Calculated properties

With TASK, we obtain for O-vacancy defect near the interface of an amorphous SiO2 film on amorphous InGaZnO4 (model #2) (z = 3.2 Å into amorphous InGaZnO4, with z = 0 at interface 1) (remark: one site in one model; one charge is only metastable; the glass itself may hold the carrier; the defect moves or rebonds away from this site; an unsure charge correction; a lower structure may be missing; the same calculation in HSE06 missed its lab check) a transition level above valence band of amorphous InGaZnO4 (+2/0) of 2.48 eV.
With HISS, we obtain for O_i near the a-Al2O3/a-InGaZnO4 interface (amorphous Al2O3 layer, 5.0 Å away from interface 2, bonded to 1 oxygen when the charge is +2 and to 3 aluminum when it is -2) (remark: one site in one model; a metastable level in HSE06; not converged with the cell's size; its depth differs with its charge; the same calculation in HSE06 missed its lab check) a transition level above valence band of amorphous InGaZnO4 (+2/+1) of 1.38 eV, a transition level above valence band of amorphous InGaZnO4 (0/-1) of 3.08 eV and a transition level above valence band of amorphous InGaZnO4 (-1/-2) of 2.30 eV.